When AuCuF6 (gold copper fluoride) in No. 148 is calculated with HSE (remark: doubtful), the calculated energy gap is 0.56 eV.

When the Pd-Cu-Sn compound Pd2CuSn4 in No. 166 (under +3.6% shear between [0001] and [1-100]) is calculated with r2SCAN+SOC, the N(E) within ~0.2 eV of EF is 0.351 states/eV per atom.

When Mg2STe in No. 160 is calculated with GGA-PBEsol (remark: without LO-TO splitting), the highest Γ-point phonon frequency is 369 1/cm.

When HfSi2O6 in No. 8 (fixed HfTi2O6 cell) is calculated with r²SCAN, the ⟨dNN⟩ is 1.875 Å and the mean Si-site bond distance (CN = 6) is 1.924 Å.

When Pb7S2Se2Te3 in No. 166 is calculated with GGA-PBEsol, the θD from elastic constants is 200.9 K.

When Sc2GaN3 (scandium gallium nitride) in No. 59 is calculated with DFT-LDA, the cell volume per atom is 10.3 Å³ per atom.

We ran vdW-DF3-opt2 on SnW4S3Se7 in No. 156 and found that its cell volume per atom is 20.6 Å³ per atom.

We ran HSE on TaNbMoP3 (tantalum niobium molybdenum phosphide) in No. 146 and found that its calculated energy gap is 0.00 eV.

When ScSbSe3 in P21/m is calculated with PET-OMat-S (machine-learned potential), the θD from elastic constants is 181.3 K.

When the Ru-Rh-Al compound Ru4RhAl5 in No. 123 is calculated with GGA-PBEsol (remark: without LO-TO splitting), the highest Γ-point phonon frequency is 377 1/cm.

When the Ca-Mg-La compound CaMgLa2 in No. 25 is calculated with PET-OMat-S (machine-learned potential) (remark: without LO-TO splitting), the highest Γ-point phonon frequency is 170 1/cm.

We ran r²SCAN on ZrV3C4 (zirconium vanadium carbide) in No. 47 and found that its calculated energy gap is 0.00 eV.

We ran HISS on BeHgGe2P4 in No. 82 and found that its conduction-band effective mass is 0.39 mₑ.

When Cd3HgSe4 (cadmium mercury selenide) in No. 160 (fixed Cd3HgS4 cell) is calculated with HSE, the calculated energy gap is 1.13 eV.

When the Ti-Au-Zn compound TiAuZn2 in No. 123 is calculated with r²SCAN, the ρλ figure of merit for basal-plane transport is 6.754 10⁻¹⁶ Ω m² and the product of resistivity and electron mean free path along the c direction is 14.35 10⁻¹⁶ Ω m².

When BAl3P3Sb in No. 25 is calculated with GGA-PBEsol, the vt (polycrystal) is 3.411 km s⁻¹ and the θD from elastic constants is 419.7 K.